r2SCAN+rVV10 run on Ba7Bi3O2 (barium bismuth oxide) in I4/mmm finished: plasma frequency = 1.78 eV, rms Fermi velocity = 3.26 ×10⁵ m/s, resistivity times mean free path = 52.5 ×10⁻¹⁶ Ω m², lowest plasma frequency = 1.14 eV, highest plasma frequency = 2.03 eV, resistivity times mean free path along best axis = 40.6 ×10⁻¹⁶ Ω m²
r²SCAN run on Ba2CuAg in Amm2 finished: wavelength (dip in reflectance) = 450 nm, reflectance (dip in reflectance) = 39 %
r2SCAN+U run on K5Ti3F14 in P4/mnc finished: bulk over shear modulus = 1.82, longitudinal sound speed = 4.36 km/s, transverse sound speed = 2.46 km/s, mean sound speed = 2.73 km/s, Debye temperature = 324 K, minimum lattice thermal conductivity = 0.82 W/(m K)
r²SCAN run on HfVAl intermetallic in Imma finished: log moment slope with log volume = 2.30, hydrostatic bulk modulus = 117 GPa
r2SCAN+rVV10 run on Ba4Ga2Te2S5 in P4/mbm finished: bulk modulus = 42 GPa
r²SCAN run on Ba2PtSn6 in P-3m1 finished: electrons per atom (filled shells, Sn 5p) = 2.8, band centre from the Fermi level (filled shells, Sn 5p) = -2.76 eV
r²SCAN run on Th2S5 (thorium sulfide) in Pbcn finished: elastic constant (C44) = 43.2 GPa, elastic constant (C55) = 71.1 GPa, elastic constant (C66) = 43.7 GPa
r2SCAN+U run on K4MnMo4O15 (potassium manganese molybdenum oxide) in P-3 finished: mean Bader basin volume (K) = 19.5 Å³, mean Bader basin volume (Mn) = 10.1 Å³, mean Bader basin volume (Mo) = 10.4 Å³, mean Bader basin volume (O) = 16.7 Å³